{"compound": "lead cadmium telluride (Pb4CdTe5)", "space_group": "I4/m", "system": "temperature: 600", "method": "PET-OMat, anharmonic (SCPH), on a structure that the potential relaxed and DFT didn't", "lowest static phonon frequency in the supercell at 600 K (SCPH, machine-learned potential) [cm-1]": -24, "static ω of the softest cell-doubling phonon (T = 600 K, SCPH, ML potential) [cm-1]": -24, "static SCPH frequency of the lowest zone-center optical mode at 600 K using an MLIP [cm-1]": -24, "lowest static optical phonon frequency at Γ, if that mode is polar (SCPH, ML potential, 600 K) [cm-1]": -24, "anharmonicity measure σ^A at 600 K (SCPH, MLIP)": 0.59, "mean atomic volume at 600 K by SCPH with a machine-learned force field (MLFF) [Å3/atom]": 35.53}
{"compound": "intermetallic CsBa3SnBi", "space_group": "R3m", "system": "temperature: 600", "method": "PET-OMat, anharmonic (SCPH), on a structure that the potential relaxed and DFT didn't", "lowest static phonon frequency in the supercell at 600 K (SCPH, machine-learned potential) [cm-1]": 15, "static ω of the softest cell-doubling phonon (T = 600 K, SCPH, ML potential) [cm-1]": 18, "static SCPH frequency of the lowest zone-center optical mode at 600 K using an MLIP [cm-1]": 32, "lowest static optical phonon frequency at Γ, if that mode is polar (SCPH, ML potential, 600 K) [cm-1]": 32, "anharmonicity score σ^A with quantum zero-point fluctuations at 600 K from SCPH using an MLIP": 0.42, "mean atomic volume at 600 K by SCPH with a machine-learned force field (MLFF) [Å3/atom]": 55.65}
{"compound": "cesium palladium arsenide (Cs2PdAs2)", "space_group": "Cmcm", "system": "temperature: 600", "method": "PET-OMat, anharmonic (SCPH), on a structure that the potential relaxed and DFT didn't", "lowest static phonon frequency in the supercell at 600 K (SCPH, machine-learned potential) [cm-1]": 13, "static ω of the softest cell-doubling phonon (T = 600 K, SCPH, ML potential) [cm-1]": 17, "static SCPH frequency of the lowest zone-center optical mode at 600 K using an MLIP [cm-1]": 22, "anharmonicity measure σ^A at 600 K (SCPH, MLIP)": 0.43, "mean atomic volume at 600 K by SCPH with a machine-learned force field (MLFF) [Å3/atom]": 37.88, "SCPH phonon free energy at 600 K using a machine learning interatomic potential [meV atom⁻¹]": -269.9}
{"compound": "TlAgHgTeSe", "space_group": "Pnma", "system": "temperature: 600", "method": "PET-OMat, anharmonic (SCPH), on a structure that the potential relaxed and DFT didn't", "lowest static phonon frequency in the supercell at 600 K (SCPH, machine-learned potential) [cm-1]": 11, "static ω of the softest cell-doubling phonon (T = 600 K, SCPH, ML potential) [cm-1]": 11, "static SCPH frequency of the lowest zone-center optical mode at 600 K using an MLIP [cm-1]": 13, "lowest static optical phonon frequency at Γ, if that mode is polar (SCPH, ML potential, 600 K) [cm-1]": 13, "anharmonicity score σ^A with quantum zero-point fluctuations at 600 K from SCPH using an MLIP": 0.62, "mean atomic volume at 600 K by SCPH with a machine-learned force field (MLFF) [Å3/atom]": 30.80}